Computed values

With DFT (r2SCAN), we obtain for the Bi_{Mo} defect (site 2 of 2) in monoclinic TiMo2S6 (No. 8) (1 in 6) (remark: doubtful: it includes the strain energy of another functional's geometry) a substitution energy E_sub of 4.50 eV.
Calculations on BaGa2Ge2 (P-3m1) with DFT-LDA yield an average volume per atom of 23.8 Å³ per atom.
Calculations on tetragonal ordered Rb0.5K0.5N3 (No. 97) with WC (remark: doubtful) yield a directionally averaged hole effective mass (harmonic mean) of 1.673 m₀.
With DFT (r2SCAN), we obtain for the post-perovskite magnesium metasilicate(110) surface (7.7 Å film) a surface energy γ of 1.83 J m-2.
With hybrid DFT (HSE06), we obtain for monoclinic barium monoaluminate (No. 11) a median optical transition energy E_med of 13.63 eV.
With r²SCAN+D3(BJ), we obtain for a 2D sheet of trigonal hafnium tungstate (No. 164) (3 layers) a VBM depth below vacuum of 9.37 eV.
Calculations on the monoclinic BaAuSbTe3(010) surface (No. 11) (11.1 Å film) with vdW-DF2 (remark: doubtful: it includes the strain energy of another functional's geometry) yield a surface energy γ of 0.33 J m-2.
With DFT (r2SCAN), we obtain for monoclinic Hf8C3N2 (No. 12) a lattice constant a of 11.23 Å, a b-axis length of 6.471 Å and a cell length c of 5.646 Å.
Calculations on the trigonal HfPdNiAl(11-20) surface (No. 164) (10.4 Å film) with hybrid DFT (HSE06) yield a theoretical band gap of 0.00 eV.
Calculations on tetragonal CaAg5F8 (No. 82) with MGGAC yield a DOS within ~0.4 eV of EF of 0.451 states/eV per atom.
With DFT-LDA, we obtain for the V_{In}^0 defect in tetragonal ScPd5In2 (No. 139) (32-atom cell, from the pure elements) (remark: doubtful: it includes the strain energy of another functional's geometry) an E_f of 1.88 eV.
With hybrid DFT (HSE06), we obtain for the tetragonal Mg5Zn(110) surface (No. 123) (4.5 Å film) a DOS within ~0.2 eV of EF of 0.511 states/eV per atom.